DFT results

We ran r2SCAN+U on K2Cu3Zn(PO4)3F (P2_1/m) and found that its electrons per atom (filled shells, P 3p) is 1.1, its band centre from the valence band top (filled shells, P 3p) is -5.05 eV, its electrons per atom (filled shells, O 2p) is 5.1, its band centre from the valence band top (filled shells, O 2p) is -2.87 eV, its electrons per atom (filled shells, F 2p) is 5.7 and its band centre from the valence band top (filled shells, F 2p) is -3.69 eV.

We ran DFT (r2SCAN) on LaYb4O(BO3)3 (Cm) and found that its electrons per atom (filled shells, La 5d) is 1.2, its band centre from the valence band top (filled shells, La 5d) is -6.73 eV, its electrons per atom (filled shells, La 4f) is 0.2, its band centre from the valence band top (filled shells, La 4f) is -5.10 eV, its electrons per atom (filled shells, Yb 5d) is 0.9 and its band centre from the valence band top (filled shells, Yb 5d) is -7.21 eV.